DFT results

1. AgAuGeO2 [C2/c], at the lattice parameters of AgAuSnO2: WC electron band mass 1.38 m0